DFT results

At the r²SCAN level, the Mg-Mn-Zn compound Mg2MnZn [F-43m, cubic] shows a ΔHf of 0.01 eV atom⁻¹. At the r²SCAN level, ZrPbGeTe [P4/nmm, tetragonal] shows a ΔHf of -0.62 eV atom⁻¹.